compound, symmetry, method, average volume per atom [A^3/atom]
Al2Cu3Pt3, "Pn-3m, #224", DFT (PBE), 13.8
OsMgSi, "I4mm, #107", DFT (r2SCAN), 14.5
Pt3Mg14Ba2, "R-3m, #166", DFT (r2SCAN), 22.6
Y6PoO12, "R-3, #148", DFT (r2SCAN), 13.9
Be3H4F2, "P1, #1", PBE0, 11.0
Gd4C2Cl5, Immm, r²SCAN+rVV10, 21.4
KGe2N3, "Cmc21, #36", DFT (r2SCAN), 13.1
Y2O2BrCl, "Pmma, #51", DFT (PBE), 22.2
ZrThN2Se, "P3m1, #156", DFT (r2SCAN), 17.9
K2SnTe5, I4/mcm, DFT (r2SCAN), 41.7
CsYCdS3, R3m, DFT (r2SCAN), 27.9
AlSrGeCl, "P3m1, #156", hybrid DFT (HSE06), 26.7
Mn2CdCs2S4, "P42/nnm, #134", r²SCAN+rVV10, 26.7
PbRh2Ba, "R-3m, #166", DFT (r2SCAN), 22.3
double perovskite InBa2SbO6, -, DFT (r2SCAN), 14.2
V3Ac2Na2O10, "I4mm, #107", r²SCAN+U, 12.2